{"formula": "two-layer pseudowollastonite (CaSiO₃)", "case": "temperature: 300, mass of: Ca, mass: 87.6", "xc": "Boltzmann equation in PET-MAD, on a structure that the potential relaxed and DFT didn't, with Ca's mass set to 87.6", "mean lattice thermal conductivity at 300 K by the Boltzmann equation in a learned potential, with one element's mass changed [W/(m K)]": 1.19, "lattice thermal conductivity in its best direction at 300 K by the Boltzmann equation in a learned potential, with one element's mass changed [W/(m K)]": 1.30, "lattice thermal conductivity in its worst direction at 300 K by the Boltzmann equation in a learned potential, with one element's mass changed [W/(m K)]": 1.08, "ratio of the best direction's lattice thermal conductivity to the worst's at 300 K by the Boltzmann equation in a learned potential, with one element's mass changed": 1.20, "mean lattice thermal conductivity with one isotope of each element at 300 K by the Boltzmann equation in a learned potential, with one element's mass changed [W/(m K)]": 1.19, "mean width of the phonons, as a share of their frequency, at 300 K by the Boltzmann equation in a learned potential, with one element's mass changed [%]": 6.75}
{"formula": "AcBi", "sg": "Fm-3m", "case": "temperature: 300, mass of: Bi, mass: 74.9", "xc": "Boltzmann equation in PET-MAD, on a structure that the potential relaxed and DFT didn't, with Bi's mass set to 74.9", "remark": "without scattering by electrons; metallic, and in good metals electrons carry most of the heat; the lattice part leaves out scattering by electrons, so may be too high", "mean lattice thermal conductivity at 300 K by the Boltzmann equation in a learned potential, with one element's mass changed [W/(m K)]": 5.13, "lattice thermal conductivity in its best direction at 300 K by the Boltzmann equation in a learned potential, with one element's mass changed [W/(m K)]": 5.13, "lattice thermal conductivity in its worst direction at 300 K by the Boltzmann equation in a learned potential, with one element's mass changed [W/(m K)]": 5.13, "mean lattice thermal conductivity with one isotope of each element at 300 K by the Boltzmann equation in a learned potential, with one element's mass changed [W/(m K)]": 5.13, "lattice thermal conductivity along a at 300 K by the Boltzmann equation in a learned potential, with one element's mass changed [W/(m K)]": 5.13, "lattice thermal conductivity along b at 300 K by the Boltzmann equation in a learned potential, with one element's mass changed [W/(m K)]": 5.13}
{"formula": "orthorhombic potassium copper niobium selenide KCu₂NbSe₄", "sg": "Ama2", "case": "temperature: 300, mass of: K, mass: 132.9", "xc": "Boltzmann equation in PET-MAD, on a structure that the potential relaxed and DFT didn't, with K's mass set to 132.9", "mean lattice thermal conductivity at 300 K by the Boltzmann equation in a learned potential, with one element's mass changed [W/(m K)]": 0.34, "lattice thermal conductivity in its best direction at 300 K by the Boltzmann equation in a learned potential, with one element's mass changed [W/(m K)]": 0.59, "lattice thermal conductivity in its worst direction at 300 K by the Boltzmann equation in a learned potential, with one element's mass changed [W/(m K)]": 0.16, "ratio of the best direction's lattice thermal conductivity to the worst's at 300 K by the Boltzmann equation in a learned potential, with one element's mass changed": 3.78, "mean lattice thermal conductivity with one isotope of each element at 300 K by the Boltzmann equation in a learned potential, with one element's mass changed [W/(m K)]": 0.35, "mean width of the phonons, as a share of their frequency, at 300 K by the Boltzmann equation in a learned potential, with one element's mass changed [%]": 6.01}
{"formula": "rhombohedral sodium gallium aluminum oxide Na₂GaAlO₄", "sg": "R3̄m", "case": "temperature: 300, mass of: Na, mass: 107.9", "xc": "Boltzmann equation in PET-MAD, on a structure that the potential relaxed and DFT didn't, with Na's mass set to 107.9", "mean lattice thermal conductivity at 300 K by the Boltzmann equation in a learned potential, with one element's mass changed [W/(m K)]": 12.26, "lattice thermal conductivity in its best direction at 300 K by the Boltzmann equation in a learned potential, with one element's mass changed [W/(m K)]": 14.39, "lattice thermal conductivity in its worst direction at 300 K by the Boltzmann equation in a learned potential, with one element's mass changed [W/(m K)]": 7.99, "ratio of the best direction's lattice thermal conductivity to the worst's at 300 K by the Boltzmann equation in a learned potential, with one element's mass changed": 1.80, "mean lattice thermal conductivity with one isotope of each element at 300 K by the Boltzmann equation in a learned potential, with one element's mass changed [W/(m K)]": 12.30, "mean width of the phonons, as a share of their frequency, at 300 K by the Boltzmann equation in a learned potential, with one element's mass changed [%]": 1.77}